Simulation summary

Crystal	Symmetry	Method	ΔH_f [eV atom⁻¹]
strontium magnesium tin selenide (SrMgSnSe₄)	Fdd2	rev-vdW-DF2	-1.12
C15 ZrCr2	Fd-3m	DFT (r2SCAN)	0.12